First-principles data

antipolar Pbca phase of ZrO$_2$ with Gd substituted on 6.25% of the cation sites and 1.56% of the O sites vacant for charge compensation, coherent with the (111) plane of the polar phase at 0% biaxial strain, in its own most stable orientation, one SQS supercell (Zr$_{30}$Gd$_2$O$_{63}$) / r²SCAN+rVV10 / Q$_{Bader}$(Gd), mean: 2.19 e / Q$_{Bader}$(Zr), mean: 2.69 e / Q$_{Bader}$(O), mean: -1.35 e
Gd-doped tetragonal (P42/nmc) Hf$_{0.5}$Zr$_{0.5}$O$_2$ with Gd on 6.25% of cation sites and compensating vacancies on 1.56% of O sites, coherent with the (001) plane of the polar phase at -2% biaxial strain, in its own most stable orientation, one SQS supercell (Hf$_{15}$Zr$_{15}$Gd$_2$O$_{63}$) / r²SCAN+rVV10 / Q$_{Bader}$(Gd), mean: 2.22 e / Q$_{Bader}$(Hf), mean: 2.72 e / Q$_{Bader}$(Zr), mean: 2.70 e / Q$_{Bader}$(O), mean: -1.36 e